formula, case, theory, remark, result
rearranged form of amorphous Al2O3 with F, "one impact of a neutral 35 eV Ar atom, incident along the normal, aimed at a point 0.1 Å from the highest Al atom, on a line that passes 0.84 Å from F 1.3 Å above the top and 0.10 Å from Al at the top, slab at 0 K, depths below the host's highest atom, negative above it", r²SCAN molecular dynamics, "one trajectory, not a mean; a learned potential made the glass", kinetic energy of the projectile (at 1 fs) 35.02 eV; kinetic energy of the projectile (at 6 fs) 34.87 eV; kinetic energy of the projectile (at 11 fs) 33.32 eV; kinetic energy of the projectile (at 16.1 fs) 25.67 eV; kinetic energy of the projectile (at 18.2 fs) 21.30 eV; kinetic energy of the projectile (at 22.9 fs) 16.00 eV
F/Si(100) at a coverage of 13.5 atoms/nm² (starting from the clean p(2×2) buckled-dimer surface), "one impact of a neutral 25 eV Ne atom, incident along the normal, on a line that passes 0.72 Å from F 1.0 Å above the top and 1.81 Å from Si 0.2 Å below the top, slab at 0 K, depths below the host's highest atom, negative above it", r²SCAN molecular dynamics, "one trajectory, not a mean", kinetic energy of the projectile (at 0.8 fs) 24.99 eV; kinetic energy of the projectile (at 5 fs) 24.82 eV; kinetic energy of the projectile (at 9.3 fs) 22.24 eV; kinetic energy of the projectile (at 13.2 fs) 12.60 eV; kinetic energy of the projectile (at 14.4 fs) 10.42 eV; kinetic energy of the projectile (at 20.9 fs) 10.53 eV